| crystal | space group | method | result |
|---|---|---|---|
| Nb2FePt | P4/mmm | DFT (r2SCAN) | EFG tensor eigenvalue Vzz for Nb -0.50 ×10²¹ V/m²; magnitude of e²qQ/h at the Nb site 3.84 MHz; highest zero-field quadrupole resonance frequency of the Nb nuclei 0.640 MHz |
| HgS | P6_3/m | r2SCAN+rVV10 | EFG tensor eigenvalue Vzz for Hg 47.6 ×10²¹ V/m²; mercury electric field gradient (EFG) asymmetry parameter 0.33; magnitude of e²qQ/h at the Hg site 445 MHz; highest zero-field quadrupole resonance frequency of the Hg nuclei 227 MHz |
| LaHfTaIr2 | I-4m2 | DFT (r2SCAN) | EFG tensor eigenvalue Vzz for Ir -21.7 ×10²¹ V/m²; iridium electric field gradient (EFG) asymmetry parameter 0.37; magnitude of e²qQ/h at the Ir site 428 MHz; highest zero-field quadrupole resonance frequency of the Ir nuclei 219 MHz |
| RbAuI2Br2 | P21/c | r2SCAN+rVV10 | EFG tensor eigenvalue Vzz for Au 8.43 ×10²¹ V/m²; gold electric field gradient (EFG) asymmetry parameter 0.35 |
| SrCuAuGe2 | I-4m2 | DFT (r2SCAN) | EFG tensor eigenvalue Vzz for Au -1.08 ×10²¹ V/m²; gold electric field gradient (EFG) asymmetry parameter 0.00; magnitude of e²qQ/h at the Au site 14.3 MHz; highest zero-field quadrupole resonance frequency of the Au nuclei 7.13 MHz |
| Sc4IrZn2Ga | R-3m | DFT (r2SCAN) | EFG tensor eigenvalue Vzz for Ir 4.08 ×10²¹ V/m²; iridium electric field gradient (EFG) asymmetry parameter 0.00; magnitude of e²qQ/h at the Ir site 80.6 MHz; highest zero-field quadrupole resonance frequency of the Ir nuclei 40.3 MHz |
| SrPdPtBi2 | P2_1/m | r2SCAN+rVV10 | EFG tensor eigenvalue Vzz for Pt -3.45 ×10²¹ V/m²; platinum electric field gradient (EFG) asymmetry parameter 0.44 |
| YAu4Bi | F-43m | DFT (r2SCAN) | EFG tensor eigenvalue Vzz for Au -22.8 ×10²¹ V/m²; gold electric field gradient (EFG) asymmetry parameter 0.00; magnitude of e²qQ/h at the Au site 301 MHz; highest zero-field quadrupole resonance frequency of the Au nuclei 151 MHz |
| LaYIrO6 | P-31c | DFT (r2SCAN) | EFG tensor eigenvalue Vzz for Ir 0.27 ×10²¹ V/m²; iridium electric field gradient (EFG) asymmetry parameter 0.89; magnitude of e²qQ/h at the Ir site 5.24 MHz; highest zero-field quadrupole resonance frequency of the Ir nuclei 2.94 MHz |
| Li3IrF7 | Cm | DFT (r2SCAN) | EFG tensor eigenvalue Vzz for Ir -44.3 ×10²¹ V/m²; iridium electric field gradient (EFG) asymmetry parameter 0.18; magnitude of e²qQ/h at the Ir site 873 MHz; highest zero-field quadrupole resonance frequency of the Ir nuclei 439 MHz |
| HfNi2Ir | P4/mmm | DFT (r2SCAN) | EFG tensor eigenvalue Vzz for Ir -12.9 ×10²¹ V/m²; iridium electric field gradient (EFG) asymmetry parameter 0.00; magnitude of e²qQ/h at the Ir site 255 MHz; highest zero-field quadrupole resonance frequency of the Ir nuclei 128 MHz |
| Ba2NiAu | Amm2 | DFT (r2SCAN) | EFG tensor eigenvalue Vzz for Au 20.4 ×10²¹ V/m²; gold electric field gradient (EFG) asymmetry parameter 0.88 |
| Fe2IrGa | P4/mmm | DFT (r2SCAN) | EFG tensor eigenvalue Vzz for Ir -25.1 ×10²¹ V/m²; iridium electric field gradient (EFG) asymmetry parameter 0.00; magnitude of e²qQ/h at the Ir site 494 MHz; highest zero-field quadrupole resonance frequency of the Ir nuclei 247 MHz |
| Nb2PtAl | P4/mmm | DFT (r2SCAN) | EFG tensor eigenvalue Vzz for Pt -20.7 ×10²¹ V/m²; platinum electric field gradient (EFG) asymmetry parameter 0.00 |
| Y2PtGeSi | C2/m | DFT (r2SCAN) | EFG tensor eigenvalue Vzz for Pt 23.1 ×10²¹ V/m²; platinum electric field gradient (EFG) asymmetry parameter 0.61 |
| PdPtAuB | R3m | DFT (r2SCAN) | EFG tensor eigenvalue Vzz for Au -14.4 ×10²¹ V/m²; gold electric field gradient (EFG) asymmetry parameter 0.00; magnitude of e²qQ/h at the Au site 190 MHz; highest zero-field quadrupole resonance frequency of the Au nuclei 95.0 MHz |
| Ce4IrBr5 | C2/m | r2SCAN+U | EFG tensor eigenvalue Vzz for Ir 45.6 ×10²¹ V/m²; iridium electric field gradient (EFG) asymmetry parameter 0.20; magnitude of e²qQ/h at the Ir site 900 MHz; highest zero-field quadrupole resonance frequency of the Ir nuclei 453 MHz |
| Pd4PtCu3 | Immm | DFT (r2SCAN) | EFG tensor eigenvalue Vzz for Pt -3.49 ×10²¹ V/m²; platinum electric field gradient (EFG) asymmetry parameter 0.27 |
| Rb3MgHg2F9 | P-3m1 | DFT (r2SCAN) | EFG tensor eigenvalue Vzz for Hg -0.69 ×10²¹ V/m²; mercury electric field gradient (EFG) asymmetry parameter 0.00 |
| NiIrS4 | P2_1/c | DFT (r2SCAN) | EFG tensor eigenvalue Vzz for Ir 6.22 ×10²¹ V/m²; iridium electric field gradient (EFG) asymmetry parameter 0.98 |
| Cs2HgI | Cmcm | r2SCAN+rVV10 | EFG tensor eigenvalue Vzz for Hg -14.2 ×10²¹ V/m²; mercury electric field gradient (EFG) asymmetry parameter 0.86; magnitude of e²qQ/h at the Hg site 133 MHz; highest zero-field quadrupole resonance frequency of the Hg nuclei 74.4 MHz |
| CuMnIrS4 | Imma | DFT (r2SCAN) | EFG tensor eigenvalue Vzz for Ir -8.07 ×10²¹ V/m²; iridium electric field gradient (EFG) asymmetry parameter 0.10; magnitude of e²qQ/h at the Ir site 159 MHz; highest zero-field quadrupole resonance frequency of the Ir nuclei 79.8 MHz |
| AgIr(SO4)2 | C2/m | DFT (r2SCAN) | EFG tensor eigenvalue Vzz for Ir 5.37 ×10²¹ V/m²; iridium electric field gradient (EFG) asymmetry parameter 0.17; magnitude of e²qQ/h at the Ir site 106 MHz; highest zero-field quadrupole resonance frequency of the Ir nuclei 53.2 MHz |
| TaPd2Au2 | C2/m | DFT (r2SCAN) | EFG tensor eigenvalue Vzz for Au -6.14 ×10²¹ V/m²; gold electric field gradient (EFG) asymmetry parameter 0.96; magnitude of e²qQ/h at the Au site 81.3 MHz; highest zero-field quadrupole resonance frequency of the Au nuclei 46.5 MHz |